Computed values

the reaction SiHBr2* → SiHBr* + Br* on Si-terminated C54-TiSi2(111) by harmonic transition-state theory on RPBE//rev-vdW-DF2 (remark: the saddle has no imaginary mode on a rigid slab) => log10 kf(200 °C) in s⁻¹ 12.2, log10 kf(300 °C) in s⁻¹ 12.3, log10 kf(400 °C) in s⁻¹ 12.3, log10 of the reverse reaction rate per site in s⁻¹ at unit coverages and 300 °C 10.3
*SiI₃N(CH₃)₂ → *SiI₂N(CH₃)₂ + *I on TaSi₂(101̄2) (Si-terminated) by harmonic transition-state theory on rev-vdW-DF2 (remark: this method missed its lab check on barriers) => log10 kf(200 °C) in s⁻¹ 11.1, log10 kf(300 °C) in s⁻¹ 11.3, log10 kf(400 °C) in s⁻¹ 11.4, log₁₀ of the surface reaction probability per collision from the gas phase at 300 °C -0.2
Al(CH₃)* dissociation into Al* and CH₃* on Cu(111) by harmonic transition-state theory on r²SCAN+rVV10//rev-vdW-DF2 (remark: the same calculation in rev-vdW-DF2 missed its lab check on barriers) => log10 kf(200 °C) in s⁻¹ -4.2, log10 kf(300 °C) in s⁻¹ -1.3, log10 kf(400 °C) in s⁻¹ 0.7, log10 of the reverse reaction rate per site in s⁻¹ at unit coverages and 300 °C 9.2
breakdown of CHC(C)O* into CCO* and CH* on an Rh(211) surface carrying a preadsorbed O layer of 16.9 atoms per nm², slab area 1.07 × 10⁻¹⁴ cm² per cell by harmonic transition-state theory on r²SCAN+rVV10//rev-vdW-DF2 (remark: the same calculation in rev-vdW-DF2 missed its lab check on clean surfaces' barriers; the surface itself rearranges; the layer rearranges into a higher form than its reference, and a lower one may exist; an adsorbed state may be short-lived; the layer has a lower arrangement that the search missed; the energy of spin polarization is rev-vdW-DF2's; may include a further rebuilding of the surface; the layer is metastable; the slab's lower magnetic state isn't used) => log10 kf(200 °C) in s⁻¹ 5.2, log10 kf(300 °C) in s⁻¹ 6.7, log10 kf(400 °C) in s⁻¹ 7.8
CHNH* → CH* + NH* on Al/Co-terminated CoAl(110) by harmonic transition-state theory on optB88-vdW//rev-vdW-DF2 (remark: the same calculation in rev-vdW-DF2 missed its lab check on barriers) => log10 kf(200 °C) in s⁻¹ 4.1, log10 kf(300 °C) in s⁻¹ 5.7, log10 kf(400 °C) in s⁻¹ 6.8, log10 of the reverse reaction rate per site in s⁻¹ at unit coverages and 300 °C 2.6
elementary step SiHN(C(CH₃)(NCH₃))(CH₃)* → SiH* + Me-amd* on the (101̄1) surface of ruthenium, Me-amd: N,N'-dimethylacetamidinate by harmonic transition-state theory on optB88-vdW//rev-vdW-DF2 (remark: the same calculation in rev-vdW-DF2 missed its lab check on barriers) => log10 kf(200 °C) in s⁻¹ 9.3, log10 kf(300 °C) in s⁻¹ 10.0, log10 kf(400 °C) in s⁻¹ 10.4, log10 of the reverse reaction rate per site in s⁻¹ at unit coverages and 300 °C 4.8
Al(N(CH₃)₂)2Cl* dissociation to Al(N(CH₃)₂)Cl* + N(CH₃)₂* on the Al/Rh termination of RhAl(110) by harmonic transition-state theory on r²SCAN+rVV10//rev-vdW-DF2 (remark: the same calculation in rev-vdW-DF2 missed its lab check on barriers) => log10 kf(200 °C) in s⁻¹ 6.4, log10 kf(300 °C) in s⁻¹ 7.6, log10 kf(400 °C) in s⁻¹ 8.5, log10 of the reverse reaction rate per site in s⁻¹ at unit coverages and 300 °C 7.3, log₁₀ of the surface reaction probability per collision from the gas phase at 300 °C 0.0
IrO(acac)(a) → IrO(a) + acac(a) on iridium(111), acac: acetylacetonate by harmonic transition-state theory on r²SCAN+rVV10//rev-vdW-DF2 (remark: the same calculation in rev-vdW-DF2 missed its lab check on barriers; DFT didn't follow the whole path; the saddle is mainly another motion than the bond's breaking) => log10 kf(200 °C) in s⁻¹ 7.4, log10 kf(300 °C) in s⁻¹ 8.3, log10 kf(400 °C) in s⁻¹ 9.0, log10 of the reverse reaction rate per site in s⁻¹ at unit coverages and 300 °C 3.5
CH₃NC(CH₃)(O)NCH₃* → CH₃NC(CH₃)O* + CH₃N* on Ni(111) by harmonic transition-state theory on rev-vdW-DF2 (remark: this method missed its lab check on barriers) => log10 kf(200 °C) in s⁻¹ 10.9, log10 kf(300 °C) in s⁻¹ 11.4, log10 kf(400 °C) in s⁻¹ 11.7, log10 of the reverse reaction rate per site in s⁻¹ at unit coverages and 300 °C -6.0
dissociation of adsorbed N₂H₄ into adsorbed NH₂NH and H on W(110) by harmonic transition-state theory on r²SCAN+rVV10//rev-vdW-DF2 (remark: the same calculation in rev-vdW-DF2 missed its lab check on barriers) => log10 kf(200 °C) in s⁻¹ 8.6, log10 kf(300 °C) in s⁻¹ 9.4, log10 kf(400 °C) in s⁻¹ 10.0, log10 of the reverse reaction rate per site in s⁻¹ at unit coverages and 300 °C -4.3, log₁₀ of the surface reaction probability per collision from the gas phase at 300 °C 0.0
Ir(CH₃)(CO)₃* → Ir(CO)₃* + CH₃* on Al/Ir-terminated IrAl(110) by harmonic transition-state theory on optB88-vdW//rev-vdW-DF2 (remark: the same calculation in rev-vdW-DF2 missed its lab check on barriers) => log10 kf(200 °C) in s⁻¹ 2.7, log10 kf(300 °C) in s⁻¹ 4.5, log10 kf(400 °C) in s⁻¹ 5.7, log10 of the reverse reaction rate per site in s⁻¹ at unit coverages and 300 °C 1.9
the reaction BHCl* → BCl* + H* on Mo(110) by harmonic transition-state theory on RPBE//rev-vdW-DF2 => log10 kf(200 °C) in s⁻¹ 12.1, log10 kf(300 °C) in s⁻¹ 12.3, log10 kf(400 °C) in s⁻¹ 12.4, log10 of the reverse reaction rate per site in s⁻¹ at unit coverages and 300 °C 9.9